Simulation summary

Q: What does r2SCAN give for Y$_{2}$TiPt$_{4}$Ga$_{3}$ (P$\bar{4}$m2)?
A: The states at the Fermi level per eV per atom of its element (Y 4d) is 0.91, the states at the Fermi level per eV per atom of its element (Ti 3d) is 1.90, the states at the Fermi level per eV per atom of its element (Pt 5d) is 0.22, the states at the Fermi level per eV per atom of its element (Ga 4s) is 0.044 and the states at the Fermi level per eV per atom of its element (Ga 4p) is 0.44.

Q: What does r2SCAN give for Li3Rh2Al4 (P-3m1)?
A: The states at the Fermi level per eV per atom of its element (Rh 4d) is 0.47 and the states at the Fermi level per eV per atom of its element (Al 3p) is 0.46.

Q: What does r2SCAN give for CaAgAu (Imm2)?
A: The states at the Fermi level per eV per atom of its element (Ca 3d) is 0.29, the states at the Fermi level per eV per atom of its element (Ag 4d) is 0.028 and the states at the Fermi level per eV per atom of its element (Au 5d) is 0.041.

Task: estimate the r2SCAN result for La$_{8}$IrGa$_{2}$ (C2/m).
Answer: states at the Fermi level per eV per atom of its element (La 5d) 0.82, states at the Fermi level per eV per atom of its element (La 4f) 0.10, states at the Fermi level per eV per atom of its element (Ir 5d) 0.37, states at the Fermi level per eV per atom of its element (Ga 4s) 0.020 and states at the Fermi level per eV per atom of its element (Ga 4p) 0.20

Q: What does r2SCAN give for Hf$_{4}$Ru$_{5}$In (P4/mmm)?
A: The states at the Fermi level per eV per atom of its element (Hf 5d) is 0.11, the states at the Fermi level per eV per atom of its element (Ru 4d) is 0.18, the states at the Fermi level per eV per atom of its element (In 5s) is 0.005 and the states at the Fermi level per eV per atom of its element (In 5p) is 0.18.

Task: estimate the r2SCAN result for Pd4Ag7Au (P-1).
Answer: states at the Fermi level per eV per atom of its element (Pd 4d) 0.34, states at the Fermi level per eV per atom of its element (Ag 4d) 0.047 and states at the Fermi level per eV per atom of its element (Au 5d) 0.066

Task: estimate the r2SCAN result for La$_{2}$Rh$_{3}$InGe$_{4}$ (P$\bar{4}$m2).
Answer: states at the Fermi level per eV per atom of its element (Ge 4p) 0.36

Q: What does r2SCAN give for Sc$_{4}$MoSi$_{3}$ (I4/mcm)?
A: The states at the Fermi level per eV per atom of its element (Sc 3d) is 0.90, the states at the Fermi level per eV per atom of its element (Mo 4d) is 1.03 and the states at the Fermi level per eV per atom of its element (Si 3p) is 0.14.

Q: What does r2SCAN give for BaCaSn$_{3}$ (Cmce)?
A: The states at the Fermi level per eV per atom of its element (Ba 5d) is 0.13, the states at the Fermi level per eV per atom of its element (Ca 3d) is 0.11, the states at the Fermi level per eV per atom of its element (Sn 5s) is 0.007 and the states at the Fermi level per eV per atom of its element (Sn 5p) is 0.11.

Task: estimate the r2SCAN+rVV10 result for Y$_{3}$Bi$_{2}$S (P$\bar{3}$m1).
Answer: states at the Fermi level per eV per atom of its element (Y 4d) 0.45, states at the Fermi level per eV per atom of its element (Bi 6s) 0.005, states at the Fermi level per eV per atom of its element (Bi 6p) 0.11 and states at the Fermi level per eV per atom of its element (S 3p) 0.048

Task: estimate the r2SCAN result for Sc$_{3}$CuAg$_{2}$ (P4/mmm).
Answer: states at the Fermi level per eV per atom of its element (Sc 3d) 0.86, states at the Fermi level per eV per atom of its element (Cu 3d) 0.11 and states at the Fermi level per eV per atom of its element (Ag 4d) 0.060

Q: What does r2SCAN give for MoMn$_{4}$SiC (Cmc2$_{1}$)?
A: The states at the Fermi level per eV per atom of its element (Mo 4d) is 0.42, the states at the Fermi level per eV per atom of its element (Mn 3d) is 0.27, the states at the Fermi level per eV per atom of its element (Si 3p) is 0.066 and the states at the Fermi level per eV per atom of its element (C 2p) is 0.058.